{"formula": "trigonal Zn8S5Te3", "sg": "P3m1", "xc": "PET-MAD-S 1.6 (machine-learned potential)", "frequency of the lowest Γ-point optical mode (negative values denote imaginary frequencies) [cm⁻¹]": 26.47, "mean phonon thermal conductivity κ_ph at a temperature of 300 K [W m-1 K-1]": 9.148, "basal-plane (⊥ c) lattice thermal conductivity at room temperature [W m-1 K-1]": 10.52, "c-axis component of the lattice thermal conductivity tensor at room temperature [W m-1 K-1]": 6.406, "isotopically pure lattice thermal conductivity κ_pure at room temperature, averaged over x, y and z [W m-1 K-1]": 9.490}